Simulation summary

[GGA-PBE] w-AlN: computed direct gap Eg,dir = 4.056 eV; vs expt.: band gap = 6.2 eV (2H, direct)
[B3LYP] TiO2 (#180): computed direct gap Eg,dir = 5.200 eV; vs expt.: TiO2 (anatase, I41/amd): smallest direct gap = 3.5 eV
[GGA-PBE] Sc4InN5 (#166): effective mass of electrons = 0.39 m_e
[PET-MAD-S 1.6 (machine-learned potential)] In4Ga2P3Sb3 (P3m1): elastic constant C44 = 23.76 GPa
[DFT-LDA] TePBr (P-6m2): DOS within ~0.2 eV of EF = 0.605 states/eV per atom
[GGA-PBE] HfTaNbN3 (Imm2), +2.4% uniaxial strain along [001]: computed energy gap = 0.00 eV
[GGA-PBEsol] ZrSi2O6 (#21), biaxially strained by +1.2% in the (001) plane: cell volume per atom = 17.3 Å^3/atom
[PW91+SOC] TiTaS4 (#65): DOS within ~0.2 eV of EF = 0.487 states/eV per atom